First-principles data

Calculations on Zn₂Ni₃Y (Cmmm) with r2SCAN yield a Ni–Ni nearest-neighbor distance of 2.43 angstrom, a nearest-neighbour bond length d(Ni–Zn) of 2.47 angstrom and a nearest-neighbour bond length d(Y–Ni) of 2.87 angstrom. With r2SCAN, we obtain for MnMo₅W₆ (P1̄) a nearest-neighbour bond length d(W–Mo) of 2.70 angstrom, a W–W nearest-neighbor distance of 2.70 angstrom and a nearest-neighbour bond length d(Mo–Mn) of 2.73 angstrom.